gaseous ZnPh, name: phenylzinc by ωB97M-V//ωB97X-D3(BJ) -> Zn 4s share of the orbital emptied by vertical ionization 51 %, C 2p share of the orbital emptied by vertical ionization 25 %, C 2s share of the orbital emptied by vertical ionization 9 %, share of the orbital emptied by vertical ionization that lies outside the free atoms' occupied shells 14 %, root-mean-square radius of the orbital emptied by vertical ionization 1.9 Å